Calculated properties

With RPBE, we obtain for a 2-atom Ni cluster on Ru(0001), with a full layer of H in fcc hollows (lowest-energy configuration found, surface reaction allowed) (remark: the same calculation in r2SCAN+rVV10 missed its lab check; it reacts with the surface, and a lower structure may well be missing) a binding energy per atom relative to isolated adatoms (positive = bound) of 0.60 eV, a per-atom energy with the bulk metal as zero of 0.71 eV and an Eb = (E_slab + n E_atom − E_cluster/slab)/n of 3.43 eV.
With HSE06+D3(BJ)//r2SCAN+rVV10, we obtain for a 4-atom gold nucleus on the clean MgO(100) surface (lowest-energy geometry found, no chemical reaction with the support) (remark: the same calculation in r2SCAN+rVV10 missed its lab check) a binding energy per atom relative to isolated adatoms (positive = bound) of 1.08 eV, an Eb = (E_slab + n E_atom − E_cluster/slab)/n of 2.23 eV and an E_frag (2 + 2 atoms, fragments adsorbed) of 0.75 eV.